Within r²SCAN+rVV10 with HSE06 band edges, AgGaS2(110) with an AgAlS2(110) overlayer, lattice match 3 (remark: this method missed its lab check) is found to have a ΔEv (film relative to the substrate) of -0.35 eV and a ΔEc (film relative to the substrate) of 0.57 eV.

Within r²SCAN+rVV10 with HSE06 band edges, Rb2S3(110) with a PbTe(100) overlayer is found to have a ΔEv (film relative to the substrate) of 0.37 eV.